At the HSE06 hybrid DFT level, a Sr_Hf-Vac_O pair in monoclinic HfO₂ (charge -1, spin 1/2, on the O site with 3 Hf at a mean 2.08 Å, about C1 symmetry, nucleus: Hf with 7 O at 2.03 to 2.25 Å, 3.52 Å from the atom with the most spin) (remark: hardly checked against measurements for such a metal; the orbital term is left out, and may be large; the isotropic part lacks core polarization) shows an isotropic hyperfine coupling constant of ¹⁷⁷Hf of 15.8 MHz and a dipolar ¹⁷⁷Hf hyperfine coupling constant T (A∥ = a_iso + 2T) of 0.65 MHz.